crystal  space group  functional  result
TeSO4  C2/c, monoclinic  r²SCAN+rVV10  electrons per atom (filled shells, O 2p) 4.8; band centre from the valence band top (filled shells, O 2p) -3.20 eV
MnIn2GaO6  P1  r²SCAN+U  electrons per atom (filled shells, Ga 4s) 0.5; band centre from the valence band top (filled shells, Ga 4s) -6.57 eV; electrons per atom (filled shells, Ga 4p) 0.7; band centre from the valence band top (filled shells, Ga 4p) -4.53 eV; electrons per atom (filled shells, O 2p) 5.0; band centre from the valence band top (filled shells, O 2p) -3.20 eV
AlOF (aluminum oxyfluoride)  P41212, tetragonal  r2SCAN  electrons per atom (filled shells, Al 3p) 0.6; band centre from the valence band top (filled shells, Al 3p) -4.20 eV; electrons per atom (filled shells, O 2p) 5.2; band centre from the valence band top (filled shells, O 2p) -2.36 eV; electrons per atom (filled shells, F 2p) 5.6; band centre from the valence band top (filled shells, F 2p) -4.67 eV
CuCo2Fe3(PO4)6  P1, triclinic  r²SCAN+U  electrons per atom (filled shells, Cu 3d) 8.9; band centre from the Fermi level (filled shells, Cu 3d) -4.95 eV; electrons per atom (filled shells, Co 3d) 6.9; band centre from the Fermi level (filled shells, Co 3d) -4.49 eV; electrons per atom (filled shells, Fe 3d) 5.6; band centre from the Fermi level (filled shells, Fe 3d) -5.71 eV
Si2Se3S  Cm, monoclinic  r²SCAN+rVV10  electrons per atom (filled shells, Si 3p) 2.2; electrons per atom (filled shells, Se 4p) 4.4; band centre from the valence band top (filled shells, Se 4p) -2.38 eV; electrons per atom (filled shells, S 3p) 4.5; band centre from the valence band top (filled shells, S 3p) -2.95 eV
Sc4SnSiN  Cmcm  r2SCAN  electrons per atom (filled shells, Si 3p) 3.5; band centre from the Fermi level (filled shells, Si 3p) -2.36 eV; electrons per atom (filled shells, N 2p) 4.2; band centre from the Fermi level (filled shells, N 2p) -4.64 eV
Cd5Te4Se  P3m1, trigonal  r²SCAN+rVV10  electrons per atom (filled shells, Cd 4d) 10; band centre from the valence band top (filled shells, Cd 4d) -8.39 eV; electrons per atom (filled shells, Te 5s) 1.9; band centre from the valence band top (filled shells, Te 5s) -10.85 eV; electrons per atom (filled shells, Te 5p) 5.1; band centre from the valence band top (filled shells, Te 5p) -2.06 eV
LiPaTa2O8  C2/m, monoclinic  r2SCAN  electrons per atom (filled shells, Pa 6d) 1.6; band centre from the valence band top (filled shells, Pa 6d) -3.35 eV; electrons per atom (filled shells, Pa 5f) 1.5; band centre from the valence band top (filled shells, Pa 5f) -1.84 eV; electrons per atom (filled shells, Ta 5d) 2.3; band centre from the valence band top (filled shells, Ta 5d) -3.84 eV
Sc4SbTe3  Cmmm  r²SCAN+rVV10  electrons per atom (filled shells, Te 5s) 1.7; band centre from the Fermi level (filled shells, Te 5s) -12.86 eV; electrons per atom (filled shells, Te 5p) 4.7; band centre from the Fermi level (filled shells, Te 5p) -4.53 eV
YZnGa  P63/mmc, hexagonal  r2SCAN  electrons per atom (filled shells, Y 4d) 2.2; band centre from the Fermi level (filled shells, Y 4d) -2.19 eV; electrons per atom (filled shells, Zn 3d) 9.9; band centre from the Fermi level (filled shells, Zn 3d) -7.51 eV; electrons per atom (filled shells, Ga 4s) 1.3; band centre from the Fermi level (filled shells, Ga 4s) -6.68 eV
LaAu2AlSn  P4/nmm  r2SCAN  electrons per atom (filled shells, La 5d) 2.2; band centre from the Fermi level (filled shells, La 5d) -2.27 eV; electrons per atom (filled shells, La 4f) 0.2; band centre from the Fermi level (filled shells, La 4f) -1.71 eV; electrons per atom (filled shells, Au 5d) 9.6; band centre from the Fermi level (filled shells, Au 5d) -5.28 eV
Sr4Pd2Au  Cm, monoclinic  r2SCAN  electrons per atom (filled shells, Pd 4d) 9.7; band centre from the Fermi level (filled shells, Pd 4d) -2.65 eV; electrons per atom (filled shells, Au 5d) 9.9; band centre from the Fermi level (filled shells, Au 5d) -4.73 eV